* Ti2VCu3 [P3m1], under 4 GPa: DFT (LDA) dilatation ΔV/V -2.418 %
* BaHgF4 [R-3m], at 2 GPa: DFT (PBEsol) dilatation ΔV/V -2.403 %
* Fe2CoNi [P4/mmm], under 5 GPa: DFT (PBEsol) dilatation ΔV/V -2.208 %
* 4H-silicon carbide, under 9 GPa: DFT (PBEsol) dilatation ΔV/V -3.691 %